Calculated properties

NaHSe (space group P21/m) by GGA-PBEsol → hole mass (harmonic mean over directions) 0.566 m_e